transition-state theory on PBEsol with r2SCAN+rVV10's prefactor predicts that a single Ti adatom on Ir(111) under 3% of biaxial compression (remark: not checked against measurements) has a site-to-site jump frequency per path along the easiest direction at 25 °C of 6.3e+06 s⁻¹, a site-to-site jump frequency per path along the easiest direction at 100 °C of 9e+07 s⁻¹, a site-to-site jump frequency per path along the easiest direction at 250 °C of 1.9e+09 s⁻¹ and a site-to-site jump frequency per path along the easiest direction at 400 °C of 1e+10 s⁻¹.
transition-state theory on r2SCAN+rVV10 with PBEsol's prefactor gives a single Co atom adsorbed on a pseudomorphic Rh bilayer on Ru(0001) (remark: not checked against measurements; the program warned about an electronic state; the slab's magnetism may be an artefact; the added element's arrangement is assumed) a site-to-site jump frequency per path along the easiest direction at 25 °C of 4.1e+09 s⁻¹, a site-to-site jump frequency per path along the easiest direction at 100 °C of 1.6e+10 s⁻¹ and a site-to-site jump frequency per path along the easiest direction at 250 °C of 7.5e+10 s⁻¹.